Computed values

At the DD-RSH-CAM level, Ir on In's site in InAl7N8 (Cm) (an ordered alloy) (remark: spin-orbit coupling matters here, and is left out; less sure for a partly filled d or f shell) shows an E(-1/-2) - E<sub>VBM</sub> of 4.82 eV and an E<sub>CBM</sub> - E(-1/-2) of 0.40 eV.

At the LAK with a full core hole on r2SCAN geometries level, an O atom (neighbours Ga at 1.85 Å (which has 4 O), Zn at 1.91 Å (4 O), In at 2.16 Å (5 O); 1.68 Å from the defect) at an O vacancy (charge +2; the missing O was bonded to 1 In, 1 Ga and 2 Zn; nearest metals Zn at 1.9 Å, Ga at 2.0 Å, Zn at 2.4 Å, In at 2.5 Å and Ga at 3.2 Å) in a-InGaZnO<sub>4</sub> (remark: such values missed their lab check; a learned potential made the glass) shows a change in oxygen K-edge X-ray absorption onset energy from that of the same atom without the defect of 0.89 eV and an O K-edge XAS spectral centroid relative to that of the same atom in the absence of the defect of 0.39 eV.

According to HSE06-D3(BJ)//r2SCAN+rVV10, the etch reaction 1/2 Al2O3(s) + 3 HCl(g) + 2 PEt3(g) → AlCl3(PEt3)2(g) + 1.5 H2O(g) of bulk Al2O3 (R-3c) (remark: only r2SCAN+rVV10 has a lab check's verdict) has a ΔE<sub>rxn</sub> per atom removed (overall reaction) of -1.07 eV.

According to PW6B95-D3(BJ)//ωB97X-D3(BJ), the gas-phase protolysis Hf(N(CH3)2)4 + CH3CH(CH3)OH → Hf(CH3CH(CH3)O)(N(CH3)2)3 + HN(CH3)2 (remark: the same calculation in ωB97M-V missed its lab check on activation energies) has an activation enthalpy at 298 K relative to the separated reactants on the singlet surface of -43.7 kJ mol⁻¹.

According to RPBE on r2SCAN geometries, substitutional Bi on the Ta site in amorphous Ta<sub>75</sub>Si<sub>25</sub> (avg. over sites) (remark: not checked against measurements; a learned potential made the glass; only 2 sites gave a value; sites were chosen for an easy hop of the host's atom) has an E<sub>bind</sub> to an adjacent Ta vacancy (> 0 for attraction) of 0.67 eV.

According to harmonic transition-state theory on RPBE//rev-vdW-DF2, the reaction HfH(cyclo[CCHCHCHCH])Cp(NH)Cl* → HfH(cyclo[CCHCHCHCH])CpCl* + NH* on Hf/N-terminated HfN(100) (remark: the barrier may be too low, as DFT didn't follow the whole path) has a log10 of the forward rate constant in s⁻¹ at 200 °C of -10.4, a log10 of the forward rate constant in s⁻¹ at 300 °C of -6.4, a log10 of the forward rate constant in s⁻¹ at 400 °C of -3.5 and a log10 of the site-normalized backward rate constant in s⁻¹ at unit coverages, 300 °C of 4.8.

At the HSE06 hybrid DFT level, interstitial C next to interstitial H in C (Fd-3m) (net spin 1 μB at charge 0 and 0 μB at charge -1) shows an E(0/-1) - E<sub>VBM</sub> of 4.24 eV and an E<sub>CBM</sub> - E(0/-1) of 1.05 eV.

According to r2SCAN meta-GGA, a single Rh interstitial in borosilicate glass containing four B per 15 Si atoms (charge state +2, ground-state site in each structural model, averaged over models) (remark: this method missed its lab check; the glass is a bond-switching model) has a separation of the rhodium atom from its closest neighbor of 2.10 Å.